compound  space group  case  functional  result
Co1 Ir1 Si2  -  (001) surface slab, thickness ≈ 9 Å, Pd substituted for the outermost Ir  WC  electron work function 4.73 eV
Nb1 O4 Y1  P2₁  -  PBEsol  hole effective mass (harmonic mean over directions) 1.746 m0; VRH shear modulus G 79.26 GPa; isotropic Young's modulus in the Voigt–Reuss–Hill (VRH) scheme 202.1 GPa